DFT results

amorphous Al2O3 surface with an OH density of 7.2 nm⁻², bis(tert-butylimido)bis(dimethylamido)molybdenum adsorbed on a full inhibitor layer of butylphosphonic acid (bound by BuPO3H2 + OH* → PC4H10O3* + H2O; 5.4 per nm²), 1.11 nm² supercell, gas pressure 10 Pa / transition-state theory on rev-vdW-DF2//r2SCAN+rVV10 (remark: not checked against measurements; crowded by its periodic images; one patch of a glass that a learned potential made; the reference layer relaxed to a lower form; the slab has a lower form; with estimated vibrations) / log10 of the equilibrium fractional coverage by the intact molecule, ignoring reactions (250 °C) -9.8
bare Cu(111), Si atom (bonded to 3 C and Cl) of intact adsorbed SiMe3Cl, coverage 1.14 per nm² / r2SCAN+rVV10 / shortest bond length Si-C 1.85 Å / longest bond length Si-C 1.86 Å / bond length Si-Cl 2.12 Å / height above the adsorbate-free surface's top heavy atom 3.9 Å
amorphous 1:2:1 indium-gallium-zinc oxide, O atom (bonded to 3 Ga at 1.88 to 1.90 Å), no defects, quench #4 / LAK on r2SCAN geometries (remark: such values missed their lab check; a learned potential made the glass) / quadrupole coupling C_Q of ¹⁷O 4.37 MHz
amorphous TiN with one added Ta atom, optimized from starting points in the largest free-volume pockets, avg. over sites / DFT-r2SCAN (remark: a learned potential made the glass) / Bader charge of Ta (at the easiest hop's saddle) 1.85 e / Bader volume of Ta (at the easiest hop's saddle) 12.6 Å³ / magnetic moment of Ta (at the easiest hop's saddle) 0.0 μB / distance from Ta to its nearest atom (at the easiest hop's saddle) 2.00 Å
amorphous 3:1:2 indium-gallium-zinc oxide, In atom (bonded to 5 O; 3.52 Å from the defect) at an O vacancy holding two H (charge +2; as one H on metal and a hydroxyl; the missing O was bonded to 4 In; nearest metals In at 2.0 Å, In at 2.2 Å, In at 2.3 Å, In at 2.5 Å and Ga at 3.5 Å) / LAK on r2SCAN geometries (remark: such values missed their lab check, which had only other elements; a learned potential made the glass; includes a lasting rearrangement of the glass) / quadrupole coupling C_Q of ¹¹⁵In -250 MHz
BN [F-43m], C on B's site next to interstitial H, charge +1, C3v symmetry / RPBE at r2SCAN's lattice / bond length H-N (at the defect, 96-site cell, one k-point) 1.058 Å / distance H···N (to the nearest acceptor that the defect's H faces, 96-site cell, one k-point) 2.024 Å / bond length C-H (at the defect, 96-site cell, one k-point) 1.237 Å
N-vacancy defect near the interface between Si3N4 and Si(111), d = 4.2 Å from interface 2 into a-Si3N4, local coordination 3 × Si / HISS (remark: one site in one model; includes a wider rearrangement of the stack; not converged with the cell's size; the same calculation in HSE06 missed its lab check) / effective correlation energy U (charge 0) 1.13 eV
aqueous oxidation of the Si-H bond of Si(OSiH3)3-H (a cluster model of silicon's native oxide) by HOCl, stepwise oxidative pathway, 1 M etchant, 3 added explicit waters / r2SCAN-D4/SMD//B3LYP-D4 (remark: this method missed its lab check) / Gibbs energy barrier at 25 °C (largest rise from the reactants or any minimum reached first) 68.9 kJ/mol / log10 of the Eyring rate per bond in s⁻¹ (25 °C, 1 mol/L of etchant) 0.7
Pca2₁ HfO2 with 12.5% Al on cation sites and compensating vacancies on 3.12% of O sites, dopants filling adjacent cation planes perpendicular to the b axis in turn, variable-cell relaxation to zero stress, Hf28Al4O62 supercell / r2SCAN+rVV10 / volume per cation site 32.54 Å³ / mean polar displacement of the anions from their fluorite sites 0.238 Å
intermetallic Al3Ta [I4/mmm], (101) face, outer planes as cut: Al/Al/Ta/Al at depths of 0.0/0.9/1.8/2.6 Å, axes: 3.8 × 3.8 × 8.6 Å / rev-vdW-DF2 (remark: not checked against measurements) / work function 3.98 eV; vs experimental value: Al3Ta (phase not stated): work function 3 eV (1500 K, approximate)
amorphous In-Ga-Zn oxide (In:Ga:Zn = 2:3:1), Ga atom (bonded to 4 O; 3.71 Å from the defect) at interstitial H (charge -1; as H on metal; nearest metals Ga at 1.8 Å, In at 2.0 Å, Ga at 2.8 Å, Ga at 3.0 Å and Ga at 3.2 Å) / LAK on r2SCAN geometries (remark: such values missed their lab check; a learned potential made the glass; usually not the lowest form at this charge) / quadrupole coupling C_Q of ⁷¹Ga 13.4 MHz
surface-bound SiH2I on IrSi (011) in the b < a < c axis setting, Si-terminated / optB88-vdW//rev-vdW-DF2 (remark: the same calculation in rev-vdW-DF2 missed its lab check; some starts fell apart, so it may be short-lived) / formation energy (against SiH4(g), HI(g) and H2(g)) -2.45 eV
rhombohedral BaTiO3 [R3m], In on Ba's site / DFT-HSE06 / distance from the In atom to its nearest neighbour, O (charge +1) 2.14 Å / displacement of the In atom from the lattice site (charge +1) 0.76 Å / distance from the In atom to its nearest neighbour, O (charge 0) 2.24 Å / displacement of the In atom from the lattice site (charge 0) 0.54 Å / distance from the In atom to its nearest neighbour, O (charge -1) 2.71 Å / displacement of the In atom from the lattice site (charge -1) 0.12 Å
C [Fd-3m], point defect Ni_C / DFT-r2SCAN (remark: this charge state isn't settled) / Bader charge of the Ni atom (defect charge 0) 0.64 e
zirconium vanadium phosphide (ZrVP) [Pnma], r²SCAN meta-GGA geometry, axes labelled c, a, b from longest to shortest / DFT-PBEsol / mean Fermi velocity 3.11 ×10⁵ m/s
O vacancy near the amorphous HfO2/amorphous InGaZn4O7 interface, 2.7 Å into the a-InGaZn4O7 from interface 1 / TASK (remark: one site in one model; shallow levels aren't counted; includes a wider rearrangement of the stack; a lower structure may be missing) / stable charge with the Fermi level at the VBM of amorphous InGaZn4O7 2 e / stable charge with the Fermi level at the CBM of amorphous InGaZn4O7 0.00 e
a-GaZnO (Ga:Zn = 1:2), Zn atom (with a share of the trapped electrons; neighbours O at 2.00, 2.01 and 2.04 Å; nearest metal Ga at 2.36 Å; 4.55 Å from the defect) at interstitial H (charge -1; as a hydroxyl; nearest metals Ga at 2.3 Å, Ga at 2.5 Å, Ga at 2.6 Å, Zn at 3.1 Å and Zn at 3.1 Å) / HSE06 on r2SCAN geometries (remark: such values missed their lab check; a learned potential made the glass; metals trap two of the electrons, and in HSE06 such forms are almost never as stable as charge +1) / quadrupole coupling C_Q of ⁶⁷Zn -25.9 MHz / field-gradient asymmetry η 0.49
3R-stacked bilayer MoS2 (AbA BcB), biaxially strained by -1%, stacking written from the bottom layer up, anion sites capitalized / optB86b-vdW (remark: not checked against measurements) / electrostatic potential step (vacuum above minus below) -54.9 mV / interlayer shear mode of rigid layers 21.6 cm-1 / interlayer breathing mode of rigid layers 35.8 cm-1 / splitting of the top two valence bands at K 59 meV / mean electrostatic potential at the upper layer's atoms minus the lower's -53.0 mV
[VOCl(OH)3]2- in aqueous media, distorted trigonal bipyramidal, doublet / B3LYP-D4/C-PCM with no outer waters / highest harmonic wavenumber 3795 cm-1
hafnium-doped wurtzite ZnO (2.08% of the cation sites) with 2.08% compensating cation vacancies, unstressed, disorder represented by a single Zn46HfO48 quasirandom cell / DFT-r2SCAN (remark: not checked against measurements) / longitudinal sound speed along c at open circuit 6.06 km/s
*SiH2CH3 → *SiHCH3 + *H over W(110) / rev-vdW-DF2 / Si-H distance in the transition state (breaking bond) 2.23 Å / magnitude of the transition state's imaginary frequency (rigid slab) 413 cm-1 / net Bader charge on the adsorbate in the transition state -0.54 e
amorphous 1:1:4 indium-gallium-zinc oxide, O atom (bonded to 2 Ga and 1 Zn; 3.82 Å from the defect) at interstitial H (charge +1; as a hydroxyl; nearest metals Zn at 2.5 Å, In at 2.6 Å, Ga at 2.7 Å, In at 2.8 Å and Zn at 2.9 Å) / LAK on r2SCAN geometries (remark: such values missed their lab check; a learned potential made the glass) / quadrupole coupling C_Q of ¹⁷O -4.43 MHz
amorphous Ta2O5 surface with an OH density of 4.7 nm⁻², reaction O-H* + Ru(EtCp)2 → O-Ru(EtCp)* + EtCpH (Ru(EtCp)2 = bis(ethylcyclopentadienyl)ruthenium) at a full inhibitor layer of bis(dimethylamino)dimethylsilane (bound by SiMe2(NMe2)2 + H* → SiC4H12N* + C2H7N; 3.1 per nm²), less one molecule per cell,, 1.27 nm² of surface per supercell / ωB97M-V//r2SCAN+rVV10 (remark: not checked against measurements; one patch of a glass that a learned potential made; the slab has a lower form) / reaction energy (from the separated reactants to the adsorbed products) 0.64 eV / reaction energy (from the separated reactants to the separated products) 1.98 eV
fragmentation of a free Ga(AsH3) molecule into AsH3⁺ + Ga⁻ by inelastic electron scattering / CCSD(T)//ωB97X-D3(BJ) (remark: not checked against measurements; an atom's spin-orbit lowering may be too small) / thermochemical threshold energy at 0 K 9.54 eV